Computed values

## Mg₂Sb₂Se₅S, isolated sheet
PBE+D3 results
remark: doubtful: it includes the strain energy of another functional's geometry
energy of mixing from MgSbSe3 and MgSbS3 as such sheets: 0.700 meV/atom